{"formula": "bare r-SnO2(110) (rutile phase)", "case": "C atom (in C5HF6O2; bonded to H and 2 C) of reacted hexafluoroacetylacetone (enol) (split into C5HF6O2 (on Sn) and H (on O)), surface coverage 0.78 nm⁻²", "xc": "r²SCAN on r²SCAN+rVV10 geometries", "remark": "other products may be lower", "atoms-in-molecules (AIM) charge on C in the ground state [e]": 0.15, "Q_Bader of C (final state, incl. core-hole charge) [e]": -1.22, "extra electrons in the adsorbate's Bader volumes with the core hole relative to the ground state (overestimate of charge transfer)": 0.23}
{"formula": "Mo2C", "sg": "No. 60", "case": "molybdenum-site gallium (Ga(Mo)), element-rich limits at μi = μi(pure element) or where a vacancy formation energy reaches zero, other compounds neglected", "xc": "optB86b-vdW on r²SCAN geometries", "remark": "not checked against measurements", "heat of solution of bulk gallium at the Mo-rich limit [eV]": 1.82, "heat of solution of bulk gallium at the C-rich limit [eV]": 1.54}
{"formula": "GaN", "case": "gallium-site osmium (Os(Ga)), charge +2, spin 1/2, about Cs symmetry, nucleus: N with 1 Os at 1.88 Å and 3 Ga at 2.02 to 2.06 Å, 1.88 Å from the atom with the most spin, mean of 2 alike", "xc": "r²SCAN on HSE06 geometries", "¹⁴N quadrupole coupling constant e²qQ/h [MHz]": 0.80, "spin density integrated over the atom's Voronoi cell [electrons]": 0.077}
{"formula": "α-Al2O3", "case": "aluminum-site carbon paired with aluminum-site lanthanum (C(Al)–La(Al)), charge -1, C1 symmetry, local vibrational mode: the highest of 2", "xc": "r²SCAN", "remark": "its lab check passed, but had no case like this", "harmonic isotope shift ν(¹³C) − ν(¹²C) for substitution of the defect C atom [cm-1]": -24.1}
{"formula": "In-Zn-O in the amorphous phase (In:Zn at. ratio 1:1)", "case": "O atom (of a hydroxyl; neighbours In at 2.26 Å (which has 5 O), In at 2.27 Å (6 O), In at 2.37 Å (6 O); H at 0.978 Å; 0.98 Å from the defect) at interstitial H (charge +1; as a hydroxyl; nearest metals In at 2.6 Å, In at 2.7 Å, In at 2.7 Å, In at 2.8 Å and In at 2.9 Å)", "xc": "LAK on r²SCAN geometries", "remark": "such values missed their lab check; a learned potential made the glass", "oxygen-17 quadrupolar coupling C_Q [MHz]": -5.79, "quadrupole asymmetry parameter η": 0.40}
{"formula": "SiO2(101) (α-cristobalite, single SiOH: 4.9 nm⁻²)", "case": "Si atom (in C6H18ClSb2Si2; bonded to 3 C and Sb; one of 2 alike) of the adsorbed product of the step O-SbCl2* + Sb(SiMe3)3 → O-SbCl(Sb(SiMe3)2)* + SiMe3Cl (earlier: SbCl3 binds at O-H and loses Cl as HCl), surface coverage 0.61 nm⁻²", "xc": "r²SCAN ΔSCF on r²SCAN+rVV10 geometries", "remark": "its lab check passed, but had no case like this; the product may have lower forms; less sure, as electrons probably drifted into a level that the hole pulls down", "Si 2p3/2 core-level binding energy (CLBE, from the surface's pre-adsorption vacuum level, aligned to one measured peak) [eV]": 105.44, "Si 2p3/2 CLS relative to the substrate component [eV]": -3.21, "ΔBE_final(Si 2p3/2) vs. substrate peak [eV]": -1.15}
{"formula": "GeH4 adsorbed on the clean InP(110) surface", "case": "molecular adsorption, coverage 0.68 nm⁻²", "xc": "rev-vdW-DF2//r²SCAN+rVV10", "remark": "the same calculation in r2SCAN+rVV10 missed its lab check", "adsorption energy E_ads (negative = exothermic) [eV]": -0.31}
{"formula": "beta-Ga2O3", "sg": "No. 12", "case": "gallium-site zirconium paired with interstitial hydrogen (Zr(Ga)–H(i)), charge 0, at a 6-fold site of Ga, Cs symmetry, local vibrational mode: the 3rd highest of 3", "xc": "HSE06 at r²SCAN's lattice", "harmonic mode frequency ω (80-site supercell, Brillouin zone sampled at one point) [cm-1]": 1169}
{"formula": "reaction Mo(PhMe)2* + O* → Mo(PhMe)* + cyclo[C(CH3)(O)CHCHCHCHCH]* on Mo(110) precovered with 9.1 O per nm²", "case": "cell cross-section 1.75 nm^2", "xc": "RPBE//rev-vdW-DF2", "remark": "includes a transfer of charge that depends on the cell, and is probably overstated; the path may rise further; only an estimate, as no saddle converged", "ETS − EIS, with the reactants adsorbed separately as the initial state [eV]": 3.35}
{"formula": "glassy Al3O3N", "case": "reaction Al-O + HBr → Al-Br + H-O of one molecule with one Al-O bond, single site chosen for a low-energy product: bond length 1.93 Å, Al under attack bound to 5 O, departing O bound to 3 Al with angles of 113° and 124° to that bond", "xc": "r²SCAN+rVV10", "remark": "a learned potential made the glass; other bonds change too; the molecule falls apart with no barrier", "zero-point energy correction to the reaction energy (relative to the free gas and the empty glass) [eV]": 0.19}
{"formula": "Ti at the Σ3 (111)[1-10] symmetric tilt grain boundary (coherent twin) in fcc Al", "case": "substituting for Al, 1.21 solute atoms per nm²", "xc": "r²SCAN + Landauer transport", "remark": "this method missed its lab check on pure metals' clean boundaries; the solute hardly binds there; the solute's site lies off the boundary plane; may not be converged", "segregation-induced change in GB specific resistance [fΩ m²]": 0.147, "areal resistance [fΩ m²]": 0.283, "mean electron reflection probability [%]": 28.3, "Landauer conductance per unit area [×10¹⁵ S/m²]": 1.002}
{"formula": "splitting of the Zr–N bond of ZrF3-NH2 (a molecular model of the oxidised surface of zirconium nitride) on reaction with HCl in water", "case": "1 M pre-complexed etchant, +3 explicit H2O, new metal-ligand bond forms first", "xc": "PBE0-D3(BJ)/SMD//B3LYP-D4", "remark": "this method missed its lab check; includes the metal's uptake of water; the metal may hold too few waters", "free energy of the pre-reaction complex with respect to the isolated reactants at 25 °C [kJ mol⁻¹]": -145.5, "free energy of the Zr–Cl bond-forming transition state TS1 relative to the isolated reactants at 25 °C [kJ mol⁻¹]": -110.1, "ΔG(INT) relative to isolated reactants (bond unbroken, new metal-bound group other than H₂O, T = 25 °C) [kJ mol⁻¹]": -148.6, "Gibbs free energy of TS2 (Zr–N bond cleavage with H transfer) relative to the separated reactants at 25 °C [kJ mol⁻¹]": -101.7, "free energy of the product complex with respect to the isolated reactants at 25 °C [kJ mol⁻¹]": -159.4}
{"formula": "gaseous AlF2I", "case": "name: difluoroiodoaluminium", "xc": "binary-encounter-Bethe (BEB) theory on G0W0 levels//ωB97X-D3(BJ)", "remark": "not checked against measurements", "total electron impact ionisation cross-section at 100 eV [Å²]": 9.11, "total electron impact ionisation cross-section at 200 eV [Å²]": 7.33, "total electron impact ionisation cross-section at 500 eV [Å²]": 4.40, "total electron impact ionisation cross-section at 1000 eV [Å²]": 2.70}
{"formula": "single Sn adatom on a MoSe2 monolayer", "xc": "transition-state theory on r²SCAN+rVV10", "remark": "this method missed its lab check on barriers", "rate constant k_hop(25 °C) per path, easiest direction [s⁻¹]": 1.2e+08, "rate constant k_hop(100 °C) per path, easiest direction [s⁻¹]": 5.7e+08, "rate constant k_hop(250 °C) per path, easiest direction [s⁻¹]": 3.2e+09, "rate constant k_hop(400 °C) per path, easiest direction [s⁻¹]": 8.2e+09}
{"formula": "NbOFCl monolayer adopting the NbOI2 structure, bridging Cl and F alternating, metals dimerized across Cl", "case": "structure relaxed starting from a polar configuration", "xc": "r²SCAN", "remark": "not checked against measurements; another form is lower than the polar one", "energy of the valence band top measured from the vacuum level above [eV]": -5.932, "conduction band minimum relative to the top vacuum level [eV]": -5.001}
{"formula": "Ga-Zn-O in the amorphous phase (Ga:Zn at. ratio 1:1)", "case": "Ga atom (bonded to 4 O; 3.08 Å from the defect) at an O vacancy holding two H (charge 0; as two H on metals; the missing O was bonded to 2 Ga and 1 Zn; nearest metals Ga at 1.7 Å, Ga at 2.9 Å, Ga at 3.1 Å, Zn at 3.6 Å and Ga at 3.7 Å)", "xc": "LAK on r²SCAN geometries", "remark": "such values missed their lab check; a learned potential made the glass; includes a lasting rearrangement of the glass", "⁷¹Ga QCC (C_Q) [MHz]": -15.4}
{"formula": "C vacancy with added 2 H near the interface of nitrided SiO2 on the polar faces of 4H-SiC", "case": "nitrided SiO2/4H-SiC interface 1 (Si face, (0001)), 3.8 Å into the 4H-SiC", "xc": "HISS", "remark": "one site in one model; shallow levels aren't counted", "stable charge state at the VBM of 4H-SiC [e]": 2, "stable charge state at the CBM of 4H-SiC [e]": -2}
{"formula": "amorphous In-Ga-Zn oxide (In:Ga:Zn = 3:1:1)", "case": "O atom (bonded to 2 In and 2 Zn; 3.03 Å from the defect) at an O vacancy holding one H (charge +1; as H on metal; the missing O was bonded to 2 In and 2 Zn; nearest metals Zn at 1.5 Å, In at 2.2 Å, In at 2.3 Å, Zn at 2.3 Å and Zn at 3.4 Å)", "xc": "HSE06 on r²SCAN geometries", "remark": "such values missed their lab check; a learned potential made the glass", "oxygen-17 quadrupolar coupling C_Q [MHz]": -2.28}
{"formula": "clean monoclinic HfO2(-111) slab", "case": "surface Hf atom (bonded to 6 O, and to C of the adsorbate; 1.4 Å below the adsorbate-free surface's top heavy atom) beside intact adsorbed Pt(MeCp)Me3, surface coverage 0.76 nm⁻²", "xc": "r²SCAN ΔSCF on r²SCAN+rVV10 geometries", "remark": "its lab check passed, but had no case like this; less sure for a transition metal in a compound", "Hf 4f7/2 CLS relative to the substrate component [eV]": 0.08, "Hf 4f7/2 initial-state shift vs. the substrate line [eV]": 0.10, "ΔBE_final(Hf 4f7/2) vs. substrate peak [eV]": -0.02}
{"formula": "RuSi", "sg": "No. 221", "case": "vacancy-mediated migration of nickel, replacing silicon, with a silicon-site vacancy as its partner", "xc": "RPBE on r²SCAN geometries", "remark": "not checked against measurements; may not be converged with the cell's size", "binding energy of the solute–vacancy pair (positive values mean binding) [eV]": -0.11}
{"formula": "polar o-ZrO2 with 6.25% of the cations replaced by La and 1.56% of the O sites left vacant as compensation", "case": "Zr30La2O63 SQS (one configuration), (001) film strained biaxially by +2%, collective polarization reversal, o-t-o path", "xc": "LDA", "remark": "not checked against measurements", "polarization switching barrier [meV per formula unit]": 42.4, "energy of the polarization-reversed state with respect to the starting state, for a fixed dopant arrangement [meV per formula unit]": 31.7, "half of the polarisation reversal 2P_s along the c-axis [μC cm⁻²]": 42.5}
{"formula": "Ge", "case": "antimony-vacancy complex (Sb(Ge)–V(Ge)), lowest-energy configuration for each charge state", "xc": "HSE06", "formation energy change ΔE_form at the VBM for defect charge -2 and a -1.5% hydrostatic change in cell volume [meV]": -73, "formation energy change ΔE_form at the VBM for defect charge -2 and a +1.5% hydrostatic change in cell volume [meV]": 55, "formation energy shift for q = -2 at EF = EV under -2% in-plane biaxial strain on (001), energetically preferred orientation [meV]": -458, "formation energy shift for q = -2 at EF = EV under +2% in-plane biaxial strain on (001), energetically preferred orientation [meV]": -366, "strain-induced shift in formation energy for the lowest-energy defect orientation, uniaxial stress along [110], -1% strain, q = -2, EF = E_VBM [meV]": -238, "strain-induced shift in formation energy for the lowest-energy defect orientation, uniaxial stress along [110], +1% strain, q = -2, EF = E_VBM [meV]": -89}
{"formula": "O atom in an interstitial position near the boundary between monoclinic HfO2(001) and amorphous SiO2", "case": "2.1 Å into the monoclinic HfO2 from interface 1, bonded to 1 O at charge +2, bonded to 1 Hf + 2 Si at charge -2", "xc": "HISS", "remark": "one site in one model; includes a wider rearrangement of the stack; the defect moves or rebonds away from this site; not converged with the cell's size; its depth differs with its charge; the same calculation in HSE06 missed its lab check", "trap energy above the monoclinic HfO2 valence band, +2/0 transition [eV]": 2.33}
{"formula": "BAs", "sg": "No. 216", "case": "at a fixed hydrostatic pressure of −2 GPa", "expt.": "BAs (cubic, F-43m) at ambient pressure: a = 4.777 Å (298 K)", "xc": "RPBE", "lattice constant a [Å]": 4.866}
{"formula": "amorphous In-Ga-Zn oxide (In:Ga:Zn = 1:1:4)", "case": "O atom (neighbours Ga at 1.87 Å (which has 4 O), Zn at 1.94 Å (4 O), In at 2.13 Å (5 O); 2.86 Å from the defect) at an O vacancy (charge +2; the missing O was bonded to 1 In and 2 Zn; nearest metals Zn at 1.9 Å, Zn at 2.2 Å, Zn at 2.6 Å, In at 3.0 Å and In at 3.4 Å)", "xc": "r²SCAN with a full core hole", "remark": "such values missed their lab check; a learned potential made the glass", "O K-edge NEXAFS onset shift referenced to the same atom without the defect [eV]": -0.51, "shift in the center of gravity of the O K-edge absorption relative to the same atom without the defect [eV]": 0.02}
{"formula": "In-Zn-O in the amorphous phase (In:Zn at. ratio 1:3)", "case": "O atom (bonded to 2 In and 2 Zn; to 1 In and 2 Zn without the defect; 3.99 Å from the defect) at an O vacancy (charge +2; the missing O was bonded to 1 In and 3 Zn; nearest metals Zn at 2.1 Å, Zn at 2.1 Å, In at 2.5 Å, Zn at 2.8 Å and In at 3.3 Å)", "xc": "r²SCAN", "remark": "such values missed their lab check; a learned potential made the glass; the sign means little, as η is near 1", "oxygen-17 quadrupolar coupling C_Q [MHz]": 2.15, "quadrupole asymmetry parameter η": 0.93}
{"formula": "the reaction MoO2Br2* → MoO2Br* + Br* on Si-terminated tetragonal MoSi2(112) precovered with 16.9 Si per nm²", "case": "1.24 nm² cell", "xc": "r²SCAN+rVV10//rev-vdW-DF2", "remark": "the same calculation in rev-vdW-DF2 missed its lab check on clean surfaces' barriers; the surface itself rearranges; the layer rearranges into a lower form than its reference; the layer has a lower arrangement that the search missed; counts from the reactant's rearranged layer; the top may be too high, as its layer is in a higher form than the reactant's", "reaction barrier measured from the adsorbed reactant [eV]": 0.13}
{"formula": "initially bare Si(100), with buckled dimers (p(2×2)), after adsorbing 6.8 I per nm²", "case": "1.18 nm² cell", "xc": "r²SCAN+rVV10", "number of cleaved back bonds in the supercell": 0}
{"formula": "CH2CH2I adsorbed on Ir(111) already carrying 2.9 PF3 adsorbates per square nanometre", "case": "cell cross-section 1.03 nm^2", "xc": "rev-vdW-DF2", "remark": "this method missed its lab check on clean surfaces", "formation energy referenced to gas-phase CH4, HI and H2 [eV]": 0.54, "adsorption energy relative to that on the clean surface (positive = destabilized) [eV]": 0.13}
{"formula": "gaseous CrCp(CO)(NO)⁺", "case": "doublet, cation of: carbonyl(cyclopentadienyl)(nitrosyl)chromium", "xc": "ωB97X-D3(BJ)", "remark": "a ground state's spin is unsure", "Cr partial atomic charge (Hirshfeld) [e]": 0.56, "Hirshfeld (stockholder) charge of coordinated cyclopentadienyl [e]": 0.29, "Hirshfeld charge on the CO ligand [e]": 0.20, "Hirshfeld partial charge on the nitrosyl group [e]": -0.05, "Hirshfeld spin population on the Cr atom": 2.03, "Hirshfeld spin population ρs(Cp)": -0.03}
{"formula": "polar orthorhombic (Pca21) Hf0.5Zr0.5O2 with Sn on 6.25% of the cation sites", "case": "Hf15Zr15Sn2O64 SQS (one configuration), (001) film strained biaxially by +2%, collective polarization reversal, o-t-o path", "xc": "r²SCAN+rVV10", "remark": "not checked against measurements; the path passes a structure below both polar states; the tetragonal structure is no minimum here, so the path may pass by others", "polarization switching barrier [meV per formula unit]": 52.7}
{"formula": "bare Ni(111) substrate", "case": "ordered monolayer of the thiol C11H22S (R-SH → RS* + ½ H2, R = undec-10-enyl), packing density 4.81 molecules/nm², 1 per supercell", "xc": "r²SCAN+rVV10 on rev-vdW-DF2 geometries", "remark": "not checked against measurements", "ΔE_rxn per molecule (vs uncoated surface + gas, negative if favourable) [eV]": -2.62, "work function of the unfunctionalized surface [eV]": 5.02}